Calculated properties

Within PBE0-D3(BJ)/SMD//B3LYP-D4, the aqueous cleavage of the Si-Si bond of SiH3-SiH3 (a cluster model of silicon) by NH2O⁻ (3 further explicit waters, etchant at 1 mol/L, associative path) (remark: this method missed its lab check) is found to have a complexation free energy at 25 °C (reactant complex minus separated reactants) of 23.2 kJ/mol, a Gibbs energy change from the separated reactants to the first intermediate (adduct) at 25 °C of 11.6 kJ/mol, a relative Gibbs energy ΔG of INT2 (bond cleaved, incoming group bound to the central atom, 25 °C, separated reactants as zero) of 52.4 kJ/mol, a G_rel of the 3rd TS (H transfer, T = 25 °C, zero at separated reactants) of 48.6 kJ/mol and a G(product complex) − G(separated reactants) at 25 °C of -55.4 kJ/mol.
the aqueous cleavage of the Si-Si bond of SiH2(OH)-SiH3 (a cluster model of silicon) by HF2⁻ with NH4⁺ (3 further explicit waters, etchant at 1 mol/L, its parts already together, associative path) was studied in r2SCAN-D4/SMD//B3LYP-D4 (remark: this method missed its lab check), where its complexation free energy at 25 °C (reactant complex minus separated reactants) equals 11.5 kJ/mol, its Gibbs energy change from the separated reactants to the first intermediate (adduct) at 25 °C equals 16.1 kJ/mol, its ΔG‡(TS2) with respect to the separated reactants for Si–F bond formation at 25 °C equals 63.2 kJ/mol, its ΔG(IM2) relative to isolated reactants (adduct, T = 25 °C) equals 44.2 kJ/mol, its relative Gibbs energy of transition state 3 (separated reactants = 0), Si–Si bond cleavage, 25 °C equals 70.8 kJ/mol and its relative free energy ΔG of the bond-cleaved intermediate Int3 bearing a new group on the centre at 25 °C (separated reactants taken as zero) equals 47.2 kJ/mol.
the aqueous cleavage of the Si-O bond of SiF-O at a corner of the cube Si8O12, whose other corners bear H (a cluster model of SiO2) by HF2⁻ (microsolvated by 3 extra waters, 1 mol/L etchant, associative route) was studied in ωB97M-V/SMD//B3LYP-D4 (remark: this method missed its lab check), where its complexation free energy at 25 °C (reactant complex minus separated reactants) equals 29.5 kJ/mol, its Gibbs free energy change at 25 °C from the separated reactants to transition state 1 (Si-F bond-forming step) equals 41.4 kJ/mol, its Gibbs energy change from the separated reactants to the first intermediate (adduct) at 25 °C equals 25.2 kJ/mol, its relative Gibbs energy of TS2 (Si-F formation and H transfer, 25 °C, separated reactants = 0) equals 41.8 kJ/mol, its ΔG(IM2) relative to isolated reactants (adduct, T = 25 °C) equals 29.2 kJ/mol and its free energy of adduct intermediate IM3 with respect to the isolated reactants at 25 °C equals 15.8 kJ/mol.
H3PO4-induced splitting of SiF3-NHSi(CH3)3 (SiCN model cluster) at its Si–N bond under aqueous conditions (microsolvated by 3 extra waters, 1 mol/L etchant, associative route) was studied in ωB97M-V/C-PCM//B3LYP-D4 (remark: this method missed its lab check), where its complexation free energy at 25 °C (reactant complex minus separated reactants) equals 34.4 kJ/mol, its Gibbs energy change from the separated reactants to the first intermediate (adduct) at 25 °C equals 18.1 kJ/mol, its G(TS2) − G(separated reactants) for H transfer at 25 °C equals 23.8 kJ/mol, its ΔG(IM2) relative to isolated reactants (adduct, T = 25 °C) equals -7.1 kJ/mol, its free energy of the Si–O bond-forming transition state TS3 relative to the isolated reactants at 25 °C equals 5.5 kJ/mol and its free energy of adduct intermediate IM3 with respect to the isolated reactants at 25 °C equals -31.4 kJ/mol.
Within PBE0-D3(BJ)/SMD//B3LYP-D4, the neutral aqueous hydrolysis of Si(SiH3)3-H (a molecular model of silicon) at the Si–H bond (direct mechanism in pure water, no adduct, 2 extra explicit H2O) (remark: this method missed its lab check) is found to have a complexation free energy at 25 °C (reactant complex minus separated reactants) of 23.8 kJ/mol, a Gibbs free energy of activation for Si–O bond formation, Si–H bond cleavage and 3 H transfers at 25 °C relative to the separated reactants of 142.4 kJ/mol and a G(product complex) − G(separated reactants) at 25 °C of -15.3 kJ/mol.
Within LC-ωPBE-D3(BJ)/SMD//B3LYP-D4, the aqueous cleavage of the Si-C bond of Si(OH)-CH2 at a corner of the cage Si4(CH2)6, whose other corners bear H (a cluster model of SiC) by water (dissociative pathway, +3 explicit H2O, plain water) (remark: this method missed its lab check) is found to have a complexation free energy at 25 °C (reactant complex minus separated reactants) of 17.0 kJ/mol, a Gibbs energy of the first transition state relative to the separated reactants (Si-C breaks and 3 H transfers, 25 °C) of 205.9 kJ/mol, a ΔG(intermediate) vs. separated reactants (bond broken, site left vacant, 25 °C) of 113.8 kJ/mol and a G(product complex) − G(separated reactants) at 25 °C of -49.3 kJ/mol.
Within PBE0-D3(BJ)/SMD//B3LYP-D4, the aqueous cleavage of the Si-O bond of Si(CH3)2-O in the ring Si(CH3)2O(SiH2O) (a cluster model of a low-k organosilicate) by water (3 further explicit waters, in pure water, associative path) (remark: this method missed its lab check) is found to have a complexation free energy at 25 °C (reactant complex minus separated reactants) of 21.5 kJ/mol, a Gibbs free energy change at 25 °C from the separated reactants to transition state 1 (Si-O bond-forming step) of 33.7 kJ/mol, a ΔG(separated reactants → intermediate adduct) at 25 °C of 29.6 kJ/mol, a ΔG_TS2 relative to the free reactants (Si-O breaking, T = 25 °C) of 53.3 kJ/mol and a G(product complex) − G(separated reactants) at 25 °C of -81.8 kJ/mol.
Within ωB97M-V/C-PCM//B3LYP-D4, the cleavage of the Ge–O bond by aqueous F⁻ in the Ge(OGeH3)2(OH)-OGeH3 cluster model of GeO2 (microsolvated by 3 extra waters, 1 mol/L etchant, associative route) (remark: this method missed its lab check) is found to have a complexation free energy at 25 °C (reactant complex minus separated reactants) of 20.1 kJ/mol, a Gibbs free energy change at 25 °C from the separated reactants to transition state 1 (Ge-F bond-forming step) of 28.3 kJ/mol, a Gibbs energy change from the separated reactants to the first intermediate (adduct) at 25 °C of 1.6 kJ/mol, a free energy at 25 °C of the second activated complex (2 hydrogen transfers) relative to the sum of the individual reactant free energies of 62.9 kJ/mol, a ΔG(IM2) relative to isolated reactants (adduct, T = 25 °C) of 62.8 kJ/mol and a free energy of adduct intermediate IM3 with respect to the isolated reactants at 25 °C of 60.3 kJ/mol.
the Si-Ge bond-breaking step in wet etching of SiGe (modeled by the SiH2(GeH3)-GeH3 cluster) by liquid water (no further explicit waters, etchant at 1 mol/L, direct path with no adduct) was studied in ωB97M-V/C-PCM//B3LYP-D4 (remark: this method missed its lab check), where its complexation free energy at 25 °C (reactant complex minus separated reactants) equals 19.2 kJ/mol, its free energy of activation (ΔG‡) measured from the separate reactants for Si-Ge bond rupture accompanied by Si-O bond formation and hydrogen transfer at 25 °C equals 163.3 kJ/mol and its G(product complex) − G(separated reactants) at 25 °C equals -33.9 kJ/mol.
Within LC-ωPBE-D3(BJ)/SMD//B3LYP-D4, cleavage of Si-O in Si(CH2NH2)(OH)2-OSiH3 by HF in water, Si(CH2NH2)(OH)2-OSiH3 being a cluster model of either a low-k film or a silane monolayer (microsolvated by 3 extra waters, 1 mol/L etchant, associative route) (remark: this method missed its lab check) is found to have a complexation free energy at 25 °C (reactant complex minus separated reactants) of -35.9 kJ/mol, a Gibbs free energy change at 25 °C from the separated reactants to transition state 1 (Si-F bond-forming step) of -6.6 kJ/mol, a ΔG(separated reactants → intermediate adduct) at 25 °C of -24.1 kJ/mol, a ΔG_TS2 relative to the free reactants (Si-O breaking, T = 25 °C) of 18.2 kJ/mol and a G(product complex) − G(separated reactants) at 25 °C of -9.3 kJ/mol.
the aqueous cleavage of the Si-O bond of SiF3-OSiH3 (a cluster model of SiO2) by OH⁻ (4 further explicit waters, etchant at 1 mol/L, associative path) was studied in r2SCAN-D4/SMD//B3LYP-D4 (remark: this method missed its lab check), where its complexation free energy at 25 °C (reactant complex minus separated reactants) equals 28.6 kJ/mol, its Gibbs energy change from the separated reactants to the first intermediate (adduct) at 25 °C equals -78.2 kJ/mol, its ΔG‡(TS2) with respect to the separated reactants for Si–O bond formation at 25 °C equals -44.3 kJ/mol, its ΔG(IM2) relative to isolated reactants (adduct, T = 25 °C) equals -48.9 kJ/mol, its free energy of adduct intermediate IM3 with respect to the isolated reactants at 25 °C equals -22.4 kJ/mol and its G(INT4, adduct) − G(separated reactants) at 25 °C equals -31.8 kJ/mol.
Within ωB97M-V/SMD//B3LYP-D4, hydrolytic Si–Br bond cleavage by aqueous acid (H3O⁺) in the Si(SiH3)3–Br cluster model of halogen-etched Si (microsolvated by 4 extra waters, 1 mol/L etchant, associative route) (remark: this method missed its lab check; probably too high, as the hydronium must stay beside the bond) is found to have a complexation free energy at 25 °C (reactant complex minus separated reactants) of 31.0 kJ/mol, a ΔG(separated reactants → intermediate adduct) at 25 °C of 35.5 kJ/mol and a G(product complex) − G(separated reactants) at 25 °C of 46.4 kJ/mol.